## an O vacancy with 2 N in place of 2 O beside it near the interface of amorphous HfO2 on amorphous In3GaZn2O8, 0.5 Å into the amorphous In3GaZn2O8 from interface 1
TASK results
remark: one site in one model; a metastable level in HSE06; the glass itself may hold the carrier; the same calculation in HSE06 missed its lab check
transition level above valence band of amorphous In3GaZn2O8 (+1/0): 0.47 eV
transition level above valence band of amorphous In3GaZn2O8 (0/-1): 1.48 eV
transition level above valence band of amorphous In3GaZn2O8 (-1/-2): 1.36 eV

## V_O + 2 H near the a-Al₂O₃/a-In₃GaZn₂O₈ interface, 0.4 Å into the a-In₃GaZn₂O₈ from interface 1
r2SCAN meta-GGA results
remark: one site in one model; one charge is only metastable; the glass itself may hold the carrier; the passivant doesn't stay bonded at the defect; the same calculation in HSE06 missed its lab check
transition level above valence band of amorphous In3GaZn2O8 (+4/+2): 1.49 eV